vacancy-ordered double perovskite cesium platinum iodide by HSE06 under pressure (with r²SCAN+rVV10's cells and pressures) → least direct HSE06 gap's slope with the logarithm of the volume 2.93 eV
monoclinic CsCuI₂ [C2/c] by HSE06 under pressure (with r²SCAN+rVV10's cells and pressures) → least direct HSE06 gap's slope with the logarithm of the volume -0.60 eV
rhombohedral HgWF₆ [R3̄] by HSE06 under pressure (with r²SCAN's cells and pressures) → least direct HSE06 gap's slope with the logarithm of the volume 1.58 eV
Rb2NaLiTe2 [P-4m2] by HSE06 under pressure (with r²SCAN+rVV10's cells and pressures) → least direct HSE06 gap's slope with the logarithm of the volume -3.64 eV
MgSnAsP [I212121] by HSE06 under pressure (with r²SCAN+rVV10's cells and pressures) → least direct HSE06 gap's slope with the logarithm of the volume -5.35 eV
monoclinic Sr₂SiSe₄ [P2₁/m] by HSE06 under pressure (with r²SCAN's cells and pressures) → least direct HSE06 gap's slope with the logarithm of the volume -0.86 eV
tetragonal RbLiTe [P4/nmm] by HSE06 under pressure (with r²SCAN+rVV10's cells and pressures) → least direct HSE06 gap's slope with the logarithm of the volume -3.82 eV
cubic Na₃YO₃ [Pm3̄m] by HSE06 under pressure (with r²SCAN's cells and pressures) → least direct HSE06 gap's slope with the logarithm of the volume -1.43 eV
orthorhombic CsLaCdTe₃ [Cmcm] by HSE06 under pressure (with r²SCAN+rVV10's cells and pressures) → least direct HSE06 gap's slope with the logarithm of the volume 0.42 eV
Rb5S2Cl [Pnma] by HSE06 under pressure (with r²SCAN+rVV10's cells and pressures) → least direct HSE06 gap's slope with the logarithm of the volume -2.83 eV
tetragonal Tl₄CdI₆ [P4/mnc] by HSE06 under pressure (with r²SCAN+rVV10's cells and pressures) → least direct HSE06 gap's slope with the logarithm of the volume 2.87 eV